{"formula": "a-InGaZnO4 cooled at a rate of 3 × 10¹² K/s", "case": "O atom (bonded to 2 In and 1 Ga; to 3 In and 1 Ga without the defect; 2.94 Å from the defect) at an O vacancy holding one H (charge +1; as H on metal; the missing O was bonded to 1 In, 1 Ga and 2 Zn; nearest metals Zn at 1.8 Å, In at 2.2 Å, Zn at 2.3 Å, Zn at 3.0 Å and Ga at 3.1 Å)", "xc": "LAK on r2SCAN geometries", "remark": "such values missed their lab check; a learned potential made the glass", "¹⁷O quadrupole coupling C_Q (eQV_zz/h) [MHz]": 3.48}